DFT results

At the DFT (r2SCAN) level, Sr2Rh4ZnGa3 (P-4m2) shows an unscreened plasma frequency of 3.43 eV, an rms band velocity at the Fermi level of 4.75 ×10⁵ m/s, a product of resistivity and mean free path of 21.4 ×10⁻¹⁶ Ω m², an ωp,min of 2.77 eV, a largest intraband plasma frequency of 3.72 eV and a product of resistivity and electron mean free path along the most favourable axis of 18.3 ×10⁻¹⁶ Ω m².

According to DFT (r2SCAN), Nb6Cu7 (R-3m) has an unscreened plasma frequency of 3.00 eV, an rms band velocity at the Fermi level of 2.62 ×10⁵ m/s, a product of resistivity and mean free path of 15.3 ×10⁻¹⁶ Ω m², an ωp,min of 2.91 eV, a largest intraband plasma frequency of 3.05 eV and a product of resistivity and electron mean free path along the most favourable axis of 14.8 ×10⁻¹⁶ Ω m².